With r2SCAN, we obtain for Pt substituting for Ir in Ca2IrRh3 [R-3m] (1 in 4) a lattice constant a of 5.331 Å, a lattice constant c of 13.00 Å, a mean distance from the doped site to its 6 nearest neighbours of 2.695 Å and a change in volume per atom of 0.316 %. With r2SCAN, we obtain for molybdenum incorporated on the manganese sublattice (14-fold site) in LaMn12 [I4/mmm, #139] (4.17% Mo) (remark: doubtful) a lattice constant a of 9.025 Å, a lattice constant c of 5.166 Å, a mean distance from the doped site to its nearest neighbour of 2.484 Å and a change in volume per atom of 14.22 %. Calculations on copper incorporated on the aluminum sublattice (6-fold site) in sillimanite (Al2SiO5) [Pnma, #62] (1 in 8) with HSE06 yield a lattice constant a of 7.691 Å, a lattice constant b of 5.796 Å, a lattice constant c of 7.511 Å, a mean distance from the doped site to its 6 nearest neighbours of 1.969 Å and a change in volume per atom of 0.743 %. Calculations on Pb substituting for Bi in BaCuBiTe3 [P-1] (1 in 6) with r2SCAN yield a lattice constant a of 4.427 Å, a lattice constant b of 9.727 Å, a lattice constant c of 9.828 Å, a mean distance from the doped site to its 6 nearest neighbours of 3.218 Å and a change in volume per atom of 0.696 %. With r2SCAN, we obtain for lead incorporated on the antimony sublattice (site 2 of 3) in a sheet of BiSb3SeTe5 (1 in 6) a lattice constant a of 4.282 Å, a lattice constant b of 7.435 Å, a height between the outermost atoms of 7.557 Å, a mean distance from the doped site to its 6 nearest neighbours of 3.190 Å and a change in area per atom of 0.328 %. Calculations on cadmium incorporated on the bismuth sublattice in ScTl2BiS4 [P2/m, #10] (1 in 4) with r2SCAN yield a lattice constant a of 6.908 Å, a lattice constant b of 3.920 Å, a lattice constant c of 7.655 Å, a mean distance from the doped site to its 6 nearest neighbours of 2.736 Å and a change in volume per atom of -2.327 %. With r2SCAN, we obtain for tin incorporated on the iron sublattice in FeAl6 [Cmcm, #63] (25% Sn) a lattice constant a of 7.593 Å, a lattice constant b of 6.565 Å, a lattice constant c of 8.804 Å, a mean distance from the doped site to its 10 nearest neighbours of 2.842 Å and a change in volume per atom of 6.908 %. Calculations on HgZn3Te4 [Pmm2, #25] with r2SCAN yield a lattice constant a of 4.391 Å, a lattice constant b of 8.801 Å and a lattice constant c of 6.236 Å.